Calculated properties

Cu$_{2}$PtNi in I4/mmm, No. 139
functional: EAM (force field)
min. optical phonon freq. at Γ (imag. as negative): 148.1 cm^-1